{"formula": "PbSn2ZnSe4", "sg": "Pmm2", "case": "on the lattice of PbSn2ZnS4", "xc": "r2SCAN meta-GGA", "computed Eg [eV]": 0.0}
{"formula": "ZnPt₂Sc", "sg": "#123", "xc": "sX-LDA", "computed Eg [eV]": 0.0}
{"formula": "InSeCl₇", "sg": "#1", "case": "at 2 gigapascals", "xc": "HSE06+D3", "computed Eg [eV]": 4.2}
{"formula": "Ni₃CoV₄Si₄", "sg": "#25", "xc": "r2SCAN+rVV10", "computed Eg [eV]": 0.0}
{"formula": "PbLa₄AsTe₂", "sg": "#10", "xc": "BLYP", "computed Eg [eV]": 0.0}
{"formula": "GeIF3", "sg": "Cmc21", "case": "at 3 GPa", "xc": "r2SCAN0", "computed Eg [eV]": 5.0}
{"formula": "antimony telluride (Sb₂Te₃)", "sg": "#164", "case": "+3% axial strain in the [11̄00] direction", "xc": "GW (G0W0 from r2SCAN)", "computed Eg [eV]": 0.5, "lab value": "Sb2Te3 (phase not stated): band gap 0.3 eV (approximate value, p-type)"}
{"formula": "GaAl₄N₄As", "sg": "#119", "case": "uniaxial strain ∥ [001]: +3%, transverse dimensions constant", "xc": "HSE06 hybrid DFT", "computed Eg [eV]": 0.0}
{"formula": "SOCl2", "sg": "P21/c", "case": "at 1 GPa", "xc": "mBEEF", "computed Eg [eV]": 3.9}
{"formula": "GaFe₂Ti", "sg": "#225", "case": "-0.75% (001) biaxial strain", "xc": "PBEsol+DMFT", "computed Eg [eV]": 0.0}
{"formula": "SnW₂TaS₈", "sg": "#156", "xc": "r2SCAN+rVV10", "computed Eg [eV]": 0.0}
{"formula": "Zn4Te2SSe", "sg": "Cm", "xc": "DFT (PBEsol)", "computed Eg [eV]": 0.8}
{"formula": "AlGaCu₂S₂Se₂", "sg": "#5", "xc": "HSE06 hybrid DFT", "computed Eg [eV]": 2.2}
{"formula": "Ag₄Ge", "sg": "#125", "xc": "optB88-vdW", "computed Eg [eV]": 0.0, "lab value": "Ag4Ge (phase not stated): band gap 0 eV (a metal, no gap)"}
{"formula": "CHN₅O₃", "sg": "#9", "case": "uniaxial strain ∥ [001]: -2.4%, transverse dimensions constant", "xc": "DD-r2SCANH", "computed Eg [eV]": 7.0}
{"formula": "Cu₂RuO₂F₄", "sg": "#12", "case": "in the unit cell of RuAg₂O₂F₄", "xc": "DFT (PBEsol)", "computed Eg [eV]": 0.6}